DFT results

Q: What does LDA give for As4 Cd1 Si2 Zn1 in No. 82?
A: The E_form is -0.1 eV/atom.

Task: estimate the PBEsol result for the (001) surface plane of Ge2 La1 Li1 in No. 62 (16.2 Å film).
Answer: E_surf 1.1 J m-2

Q: What does r2SCAN give for Pb substituting for Mo in MgMoN2 in P63/mmc (1 in 8)?
A: The cell length a is 2.960 angstrom, the c-axis length is 10.54 angstrom, the mean dopant-site bond length (CN = 6) is 2.244 angstrom and the change in average atomic volume is 3.620 %.

Q: What does r2SCAN give for C1 La1 Zn1 in No. 12?
A: The cell length a is 7.736 angstrom, the lattice parameter b is 4.010 angstrom and the c-axis length is 8.126 angstrom.